A F–S defect pair (F_i–S_Si) in Si (total magnetic moment 0 μB for q = +1 and 1 μB for q = 0) was studied in hybrid DFT (HSE06) (remark: it has rearranged away from the named sites; depends on the cell's size; such barriers missed their lab check, and real ones can be far lower), where its nonradiative electron capture barrier in the Marcus approximation, charge state +1 before capture equals 0.02 eV. Substitutional Ti on the Ta site (Ti_Ta) in TaN (tantalum nitride) (P-62m, #189) (lowest-energy inequivalent site, rich limits bounded by the elemental phases or spontaneous vacancy formation, competing compounds not considered) was studied in optB86b-vdW on r2SCAN geometries (remark: not checked against measurements; may not be converged with the cell's size), where its Ti impurity formation energy in the Ta-rich limit, referenced to bulk Ti equals -1.42 eV and its Ti impurity formation energy in the N-rich limit, referenced to bulk Ti equals -4.10 eV. Within one-shot HSE06 on r2SCAN+rVV10 orbitals and geometries, a free-standing β-Ga2O3 (-201) slab (C2/m phase) with 4 cation layers (pristine surface, indexed using lattice parameters 12.2, 3.0 and 5.8 Å) (remark: not checked against measurements) is found to have a surface energy per unit area (mean of both faces) of 0.96 J/m². Within DD-RSH-CAM, a Ru substitutional on Dy in cubic Dy₂O₃ (8a site, CN = 6 (O), d_avg = 2.28 Å) is found to have a PL band width W(300 K) for hole capture by the 0 state of 0.65 eV.